Calculated properties

According to DD-r2SCAN, a K dopant on a Ga site in gallium nitride (net spin 1 μB at charge -1 and 0 μB at charge -2) has a mass-weighted structural difference ΔQ = (Σ m_i ΔR_i²)^½ between charge states -1 and -2 of 2.22 amu^½ Å and a maximum atomic displacement between charge states -1 and -2 of 0.19 Å.
According to B2GP-PLYP-D3(BJ)//ωB97X-D3(BJ), the gas-phase dissociative electron attachment e⁻ + Se(NEtMe)(OH) → Se(OH)⁻ + NEtMe (remark: not checked against measurements) has a thermodynamic energy threshold E_thr at 0 K of 0.53 eV.
At the PBEsol on r2SCAN+rVV10 geometries level, a freestanding HfO2 membrane with (211) faces and 3 cation layers, derived from the antipolar orthorhombic Pbca polymorph (indexed on a 10.0 × 5.2 × 5.0 Å cell, bare) (remark: not checked against measurements) shows a surface energy per unit area (mean of both faces) of 1.3 J m-2, an energy measured from that of the bulk P21/c monoclinic structure of 648.4 meV per cation, a bulk energy difference ΔE, parent phase minus monoclinic (P21/c) phase of 42.3 meV per cation and an absolute vacuum-level difference between the two surfaces of 0.00 eV.
At the r2SCAN+rVV10 level, one Ru atom on free-standing monolayer 1H-MoS2 with one S vacancy in the top face, under 4% biaxial tensile strain (where it lands from above) shows a net atomic charge of Ru from Bader analysis of 0.06 e, a μ_Ru (Hirshfeld) of 1.90 μB, a total spin moment M_tot of 2 μB and a shortest Ru–Mo distance d_min of 2.61 Å.
At the r2SCAN with a full core hole level, an O atom (neighbours Ga at 1.83 Å (which has 4 O), Zn at 1.93 Å (4 O), In at 2.10 Å (5 O)) in amorphous InGaZnO4 cooled from the melt at 270 K/ps (defect-free, quenched sample 1, 1 eV broadening, energy scale calibrated to ZnO's measured peak) (remark: not checked against measurements; a learned potential made the glass) shows a σ_peak (O K-edge absorption, 1st of 2 peaks) of 0.94 Mb and an oxygen K-edge photoabsorption cross section at peak 2 of 2 of 1.07 Mb.
At the scalar-relativistic r2SCAN level, an isolated Ca⁰–Re⁰ atom pair (lowest electronic state found) shows an E(HOMO) at a distance of 0.7 Å of -4.34 eV, an E(HOMO) at a distance of 0.8 Å of -5.27 eV, an E(HOMO) at a distance of 0.9 Å of -5.60 eV, an E(HOMO) at a distance of 1 Å of -4.92 eV, an E(HOMO) at a distance of 1.1 Å of -4.60 eV and an E(HOMO) at a distance of 1.2 Å of -4.43 eV.
At the rev-vdW-DF2 level, coherently strained Os on V(100) (remark: the same calculation in r2SCAN+rVV10 missed its lab check on wetting) shows a layer 1 addition energy per atom, relative to the equilibrium bulk metal (negative: wets) of -0.37 eV, an energy per atom to add ML 2, referenced to strain-free bulk metal of 1.10 eV, an energy per atom to add ML 3, referenced to strain-free bulk metal of 0.36 eV, a change in surface energy on adding the first monolayer, relative to the bulk metal of -0.66 J m-2, a first-layer binding energy per atom with respect to isolated gas-phase atoms (positive if bound) of 9.08 eV and an energy of the substrate-capped first monolayer relative to the uncapped overlayer, per film atom of -0.31 eV.
At the scalar-relativistic PBE0 level, an isolated Ar⁰–Sr⁰ atom pair (lowest electronic state found, relative to the separate atoms) (remark: not checked against measurements) shows an interaction energy ΔE_int at 0.6 Å of 740.9 eV, an interaction energy ΔE_int at 0.7 Å of 467.6 eV, an interaction energy ΔE_int at 0.8 Å of 309.7 eV, an interaction energy ΔE_int at 0.9 Å of 208.2 eV, an interaction energy ΔE_int at 1 Å of 140.5 eV and an interaction energy ΔE_int at 1.1 Å of 96.77 eV.
According to LDA, tetragonal Hf0.25Zr0.75O2 in P42/nmc with non-compensating O vacancies at 3.12% of the O sites (stress-free, one quasi-random Zr24Hf8O62 cell) (remark: the same calculation in r2SCAN+rVV10 missed its lab check) has a mean static dielectric constant at fixed strain of 44.1, a lowest principal static dielectric constant at constant strain of 20.0, a middle principal static relative permittivity at fixed strain of 55.9 and a maximum principal value of the clamped static dielectric tensor (constant strain) of 56.5.
According to rev-vdW-DF2, solid Ti(C18H24N2)(NMe2)2 (C18H24N2 has SMILES CC1(C)CC(C)(C)CC(c2ccc[n-]2)(c2ccc[n-]2)C1) (molecular crystal, space group P21/c, 4 formula units per primitive cell) has a density ρ of 1.239 g/cm³ and a unit cell dimension along the unique axis of 8.548 Å.
At the rev-vdW-DF2//r2SCAN+rVV10 level, the reaction O-H* + AsH3 → O-AsH2* + H2 on dried a-SiO2 with strained, exposed Si sites and 1.4 free OH/nm² (1.45 nm² cell) (remark: not checked against measurements; one patch of a glass that a learned potential made; the slab has a lower form) shows a ΔE, separated reactants → adsorbed products of 0.14 eV, an E(separated products) − E(separated reactants) of 0.18 eV and a desorption energy of the gaseous by-product of 0.03 eV.
At the PBEsol + dilute-defect thermodynamics level, a Si vacancy in zirconium disilicide [Cmcm] (the 4c Si site whose nearest neighbor is Si at 2.60 Å) (remark: not checked against measurements) shows an effective defect formation energy in the stoichiometric compound at low temperature of 1.65 eV.
At the r²SCAN level, a substitutional nitrogen impurity (N_O) in an amorphous oxide of In and Zn in the atomic ratio 1:2 (charge +1, as N bonded to an O, with O bonded to Zn at 2.01 Å, In at 2.15 Å, Zn at 2.25 Å, In at 2.65 Å, and N bonded to Zn at 2.02 Å, In at 2.17 Å, In at 2.34 Å) (remark: a learned potential made the glass) shows an O-N bond length of 1.553 Å, a largest harmonic vibrational wavenumber with only the defect atoms free to move of 710 cm⁻¹, a Bader charge on that O atom of -0.93 e and a Bader charge on that N atom of -0.87 e.
According to rev-vdW-DF2, the reaction CCHCH2CCCH2CHC* → CCHCH2CCCHCHC* + H* on Ir(211) (remark: this method missed its lab check) has a forward barrier E_a,fwd, referenced to the adsorbed reactant of 0.60 eV.
According to ωB97M-V/SMD//B3LYP-D4, the second transition state in the aqueous cleavage of the Si-N bond of Si(NH2)2F-NHSiH3 (a cluster model of silicon nitride) by F⁻ with NH4⁺ (3 further explicit waters, etchant at 1 mol/L, its parts already together, associative path; at this point: H transfer) has a Si-N Wiberg bond order (bond to the leaving group) of 0.57, an IAO charge on the central Si atom of 1.83 e and an IAO partial charge of the leaving nitrogen atom of -1.05 e.
According to r²SCAN, HfO2:Be (Pca2₁, 6.25% cation-site substitution, 3.12% of O sites vacant for charge balance) (stress-free, one quasi-random Hf30Be2O62 cell, single domain, axis 1 the long one and 3 along the polarization as counted from fluorite) (remark: not checked against measurements) has a stiffness tensor element c11 of 323 GPa, a stiffness tensor element c22 of 376 GPa, a stiffness tensor element c33 of 385 GPa, a stiffness tensor element c23 of 126 GPa, a stiffness tensor element c13 of 101 GPa and a stiffness tensor element c12 of 124 GPa.
According to optB88-vdW//rev-vdW-DF2, the reaction Ti(N(CH3)2)3* → Ti(N(CH3)2)2* + N(CH3)2* on Si-terminated TiSi(210) (axes b < c < a) (remark: the same calculation in rev-vdW-DF2 missed its lab check) has a forward barrier E_a,fwd, referenced to the adsorbed reactant of 0.92 eV.
According to LDA on rescaled PBEsol geometries, the (9 -1 1) surface of TiN [Fm-3m] (unreconstructed, vicinal to (100), lowest-energy edge termination in PBEsol at midway chemical potentials, whose least coordinated atom is N with 3 neighbours, with 0.5 more N atoms per period than the crystal and its terraces would have) (remark: not checked against measurements) has a workfunction of 3.9 eV.
According to HSE06-D3(BJ)//r2SCAN+rVV10, the reaction Zn(TMEDA)* + 2 F* → Zn vacancy + ZnF2(TMEDA)(g) (TMEDA = tetramethylethylenediamine) at a top Zn atom (originally bonded to 5 F) on ZnF2(110) (1.65 nm² cell) (remark: not checked against measurements) has an energy change on desorption of the etch product of 4.20 eV.
At the binary-encounter-Bethe (BEB) theory on Hartree-Fock orbitals with an ωB97M-V threshold level, gaseous Al(iPr)3 (name: triisopropylaluminium) (remark: not checked against measurements) shows an electron-impact ionisation rate coefficient for Maxwellian electrons at kT = 2 eV of 8.7e-16 m³/s, an electron-impact ionisation rate coefficient for Maxwellian electrons at kT = 3 eV of 6.1e-15 m³/s, an electron-impact ionisation rate coefficient for Maxwellian electrons at kT = 5 eV of 3.8e-14 m³/s and an electron-impact ionisation rate coefficient for Maxwellian electrons at kT = 10 eV of 2e-13 m³/s.
According to transition-state theory on ωB97M(2)//PBE0-D3(BJ), the gas-phase reaction Ga(NHMe)3 → GaH(NHMe)2 + HN=CH2 (remark: not checked against measurements) has a log10 of the high-pressure-limit rate constant in s⁻¹ at 200 °C of -10.0, a log10 of the high-pressure-limit rate constant in s⁻¹ at 300 °C of -6.0 and a log10 of the high-pressure-limit rate constant in s⁻¹ at 400 °C of -3.2.
At the harmonic transition-state theory on RPBE//rev-vdW-DF2 level, the reaction AlHCl* → AlCl* + H* on Al/Rh-terminated RhAl(110) (remark: a bond is so stretched that an adsorbate may be little more than its pieces) shows a log10(k_f/s⁻¹) at 200 °C of 13.0, a log10(k_f/s⁻¹) at 300 °C of 13.0 and a log10(k_f/s⁻¹) at 400 °C of 13.0.
According to r2SCAN molecular dynamics, a recoiling N atom in Si3N4 (β-Si3N4 structure, on a threefold axis, bonded to 3 Si, 182-atom cell at 0 K, kicked along [-0.01 0.26 -0.26 -1], 64° from pointing at a bonded neighbour, on a line that passes 1.5 Å from the N atom 2.4 Å ahead, one trajectory after a recoil of 17.2 eV) has a kinetic energy of the primary knock-on atom at 27.96 fs of 1.92 eV, a kinetic energy of the primary knock-on atom at 40.49 fs of 1.28 eV, a kinetic energy of the primary knock-on atom at 60.24 fs of 0.26 eV, a kinetic energy of the primary knock-on atom at 86.89 fs of 0.37 eV, a kinetic energy of the primary knock-on atom at 132.51 fs of 0.08 eV and a kinetic energy of the primary knock-on atom at 195.66 fs of 0.23 eV.
According to optB88-vdW//r2SCAN+rVV10, the reaction Ru(EtCp)(dmpd) → C14H19Ru* + H* (by C-H scission; Ru(EtCp)(dmpd) = (2,4-dimethylpentadienyl)(ethylcyclopentadienyl)ruthenium) on bare W(110) (1.13 nm² cell) (remark: r2SCAN+rVV10 missed its lab check on barriers; from a constrained structure, not a true saddle) has a TS energy relative to separated reactants of -1.41 eV.
At the r2SCAN-D4/SMD//B3LYP-D4 level, the aqueous cleavage of the Si-H bond of Si(SiH3)(NH2)(OH)-H (a cluster model of silicon with nitrogen) by HF (3 further explicit waters, etchant at 1 mol/L, associative path) (remark: this method missed its lab check; the change with temperature is unreliable; probably overstates the barrier, as another protonated group would leave first) shows a log₁₀(k_TST/s⁻¹) per bond (80 °C, [etchant] = 1 M) of -0.1.
At the ωB97M-V/SMD//B3LYP-D4 level, the wet-chemical oxidation of the Si-Ge bond in SiGe (SiH2(GeH3)-GeH3 cluster) by aqueous H2O2 containing H3O⁺ (3 further explicit waters, etchant at 1 mol/L, its parts already together, one-step oxidation) (remark: this method missed its lab check) shows a reactant complex (RC) electronic energy relative to infinitely separated reactants of -25.3 kJ/mol, an electronic energy of the transition state relative to the separated reactants (Si-O forms, Ge-O forms, Si-Ge breaks, O-O breaks and 2 H transfers) of 84.2 kJ/mol and a ΔE_elec of the product complex vs. separated reactants of -463.7 kJ/mol.
According to PBEsol, randomly placed Si vacancies in LuSi [Cmcm] (6.2 per 100 lattice sites, or 12% of the Si sites) has a N(E_F) of 0.59 states/(eV atom).
At the scalar-relativistic r2SCAN level, an isolated Zr⁰–Tc⁰ atom pair (lowest electronic state found, spin-unrestricted) shows a N↑ − N↓ at 0.9 Å separation of 1, a N↑ − N↓ at 1 Å separation of 1, a N↑ − N↓ at 1.1 Å separation of 1, a N↑ − N↓ at 1.2 Å separation of 1, a N↑ − N↓ at 1.3 Å separation of 1 and a N↑ − N↓ at 1.4 Å separation of 1.
At the scalar-relativistic ωB97M-V level, an isolated Tc⁰–Pd⁰ atom pair (lowest electronic state found, head-on collision, by centre-of-mass energy) (remark: not checked against measurements) shows a closest-approach distance at 1 eV of 1.913 Å, a closest-approach distance at 3 eV of 1.815 Å, a closest-approach distance at 10 eV of 1.615 Å, a closest-approach distance at 30 eV of 1.384 Å, a closest-approach distance at 100 eV of 1.136 Å and a closest-approach distance at 300 eV of 0.915 Å.
At the scalar-relativistic r2SCAN level, an isolated pair of neutral V and Zn atoms (lowest electronic state found) shows an E(HOMO) at a distance of 1.2 Å of -3.89 eV, an E(HOMO) at a distance of 1.3 Å of -3.85 eV, an E(HOMO) at a distance of 1.4 Å of -3.80 eV, an E(HOMO) at a distance of 1.5 Å of -3.75 eV, an E(HOMO) at a distance of 1.6 Å of -3.48 eV and an E(HOMO) at a distance of 1.8 Å of -3.20 eV.
According to harmonic transition-state theory on RPBE//rev-vdW-DF2, the reaction Mo(NH2)(HF)F* → Mo(NH2)F* + HF* on Mo/N-terminated β-Mo2N(001) has a log10(k_f/s⁻¹) at 200 °C of 12.1, a log10(k_f/s⁻¹) at 300 °C of 12.3, a log10(k_f/s⁻¹) at 400 °C of 12.5 and a log10 of the reverse rate coefficient in s⁻¹ per surface site at 300 °C, for unit coverages of the reacting species of 13.1.
According to scalar-relativistic r2SCAN, an isolated Si⁰–Os⁰ atom pair (lowest electronic state found, positive if the Os end is positive) has an electric dipole moment at an internuclear distance of 2 Å of 0.84 D.